HISS predicts that interstitial hydrogen close to the interface of o-Hf0.5Zr0.5O2(100) with amorphous Al2O3 (0.1 Å into the amorphous Al2O3 from interface 1, bonded to 1 O at charge +1, bonded to 2 Al at charge -1, Fermi level at the VBM of orthorhombic Hf0.5Zr0.5O2, against H2 molecules) (remark: one site in one model; not checked against measurements) has a defect formation energy E_f for q = +1 of -3.78 eV. optB88-vdW//rev-vdW-DF2 predicts that CHCHCHCCH adsorbed on the (100) facet of NiAl with Al as the terminating layer (remark: the same calculation in rev-vdW-DF2 missed its lab check) has a formation energy (reference species: CH4(g), H2(g)) of 4.09 eV. HISS gives the O interstitial near the Al2O3/4H-SiC(0001) interface (4.6 Å into the amorphous Al2O3 from interface 2, the C face, (000-1), of 4H-SiC against Al2O3, bonded to 3 Al at charge -2, Fermi level at the VBM of 4H-SiC, against O2 molecules) (remark: one site in one model; not checked against measurements) a defect formation energy E_f for q = -2 of 0.61 eV. r²SCAN gives oxygen vacancy near the a-La2O3/a-SiO2 interface (z = 0.3 Å into a-SiO2 (z = 0 at interface 1), bonding neighbors: 2 La, 1 Si, EF = 0 at the a-La2O3 VBM, O2 molecules as chemical potential reference) (remark: one site in one model; not converged with the cell's size; not checked against measurements) a defect formation energy E_f for q = +2 of 2.31 eV. r2SCAN+rVV10//rev-vdW-DF2 gives Cu(cyclo[CH2CH2CHCHCH2CHCHCH])(hfac) adsorbed on Al/Cu-terminated θ-CuAl2(101) (hfac: hexafluoroacetylacetonate) (remark: the same calculation in rev-vdW-DF2 missed its lab check; a bond is so stretched that an adsorbate may be little more than its pieces) a formation energy relative to Cu(s), CH4(g), H2O(g), HF(g) and H2(g) of 17.27 eV. r2SCAN+rVV10//rev-vdW-DF2 gives COOH adsorbed on Mo(110) precovered with 1.7 (CH3)3CN per nm² (1.75 nm² cell) (remark: the same calculation in rev-vdW-DF2 missed its lab check on clean surfaces) a formation energy relative to H2O(g), CH4(g) and H2(g) of 0.55 eV. optB88-vdW//rev-vdW-DF2 gives HCO adsorbed on the (10-15) surface of Ru precovered with 2.4 Me-amd per nm² (1.69 nm² cell, Me-amd: N,N'-dimethylacetamidinate) (remark: the same calculation in rev-vdW-DF2 missed its lab check on clean surfaces; an adsorbed state may be short-lived) a formation energy relative to CH4(g), H2O(g) and H2(g) of 0.93 eV. rev-vdW-DF2 gives SiH2 adsorbed on Ni-terminated δ-Ni2Si(100) (axes b < a < c) precovered with 13.4 Si per nm² (1.05 nm² cell) (remark: this method missed its lab check on clean surfaces) a formation energy (reference species: SiH4(g), H2(g)) of -0.55 eV and an E_ads − E_ads(clean surface), positive if weaker of 0.68 eV. optB88-vdW//rev-vdW-DF2 predicts that AlH(CH3) on the Al/Ir-terminated (110) surface of IrAl at an initial F coverage of 9.8 atoms nm⁻² (slab area 1.02 × 10⁻¹⁴ cm² per cell) (remark: the same calculation in rev-vdW-DF2 missed its lab check on clean surfaces; the surface itself rearranges; the layer rearranges into a higher form than its reference, and a lower one may exist; the layer has a lower arrangement that the search missed; the search may have missed a lower arrangement of the layer; may include a further rebuilding of the surface) has a ΔEf vs. Al(s) and CH4(g) of -3.13 eV. HSE06 (relaxed in HSE06) gives Cl-doped amorphous Ga-Zn-O (one Cl_O, Ga:Zn = 1:2) (EF at CBM, vs. ½Cl2 and ½O2, original O-site coordination: 1 Ga (1.85 Å) + 3 Zn (2.01, 2.01, 2.10 Å)) (remark: a learned potential made the glass; not checked against measurements; one site in one model; may include the glass's own relaxation; the ion has left its site, so it's more like an interstitial near a neutral vacancy) an E^f (q = -1) of 2.08 eV. rev-vdW-DF2 predicts that CH2CH2C(O)CHCCCH_ads on iridium (100) (remark: this method missed its lab check) has a formation energy relative to CH4(g), H2O(g) and H2(g) of 6.23 eV. optB88-vdW//rev-vdW-DF2 gives CH2CN on Ni/Si-terminated NiSi(111) with 2.6 preadsorbed Ni atoms/nm² (slab area 1.16 × 10⁻¹⁴ cm² per cell) (remark: the same calculation in rev-vdW-DF2 missed its lab check on clean surfaces) a formation energy relative to CH4(g), NH3(g) and H2(g) of 2.49 eV and an E_ads − E_ads(clean surface), positive if weaker of 0.52 eV. HISS gives a near-interface V_Si at SiO2/4H-SiC(11-20) (0.7 Å into the 4H-SiC from interface 1, at a site bonded to 3 C + 1 O, Fermi level at the VBM of 4H-SiC, against Si) (remark: one site in one model; the defect moves or rebonds away from this site; includes a wider rearrangement of the stack; its rebonding leaves an atom further out short of a bond; not checked against measurements) a defect formation energy E_f for q = -1 of 9.18 eV. RPBE//rev-vdW-DF2 predicts that SiH3 on the Co/Si-terminated CoSi(100) surface at an initial Si adatom coverage of 13.7 nm⁻² (slab area 1.17 × 10⁻¹⁴ cm² per cell) (remark: the same calculation in rev-vdW-DF2 missed its lab check on clean surfaces) has a formation energy (reference species: SiH4(g), H2(g)) of -0.59 eV and an E_ads − E_ads(clean surface), positive if weaker of 0.06 eV. RPBE//rev-vdW-DF2 predicts that adsorbed Rh(CO) on RhAl(110) (mixed Al/Rh termination, AlCl precoverage 4.9 nm⁻²) (slab area 1.01 × 10⁻¹⁴ cm² per cell) (remark: the same calculation in rev-vdW-DF2 missed its lab check on clean surfaces) has a ΔE_form (ref. Rh(s), CH4(g), H2O(g), H2(g)) of 0.18 eV and an E_ads − E_ads(clean surface), positive if weaker of -1.62 eV. r2SCAN+rVV10//rev-vdW-DF2 gives SiH3SiHSiH3 adsorbed on Si-terminated tetragonal MoSi2(112) precovered with 3.6 (Cp) per nm² (slab area 1.65 × 10⁻¹⁴ cm² per cell) (remark: the same calculation in rev-vdW-DF2 missed its lab check on clean surfaces; the layer rearranges into a higher form than its reference, and a lower one may exist; the search may have missed a lower arrangement of the layer) a formation energy (reference species: SiH4(g), H2(g)) of 0.30 eV.